First-principles data

Formula, System, Theory, Remark, log₁₀(k/s⁻¹) at 200 °C, log₁₀(k/s⁻¹) at 300 °C, log₁₀(k/s⁻¹) at 400 °C
indiffusion of atomic nitrogen at the aluminum/iridium-terminated IrAl(110) surface, "the most weakly bound atom of an adsorbed layer of 5.9 N atoms/nm² (3 per cell), with the others left on the surface, from its most stable site on the surface to that up to 2.15 Å deep", rev-vdW-DF2 + harmonic transition-state theory, "not checked against measurements; the layer reconstructs the surface, and other reconstructions may be lower; metastable, as a structure with two adatoms bonded lies lower; a lower route may have been missed; the saddle leads to a state with another adatom moved", -6.1, -2.8, -0.4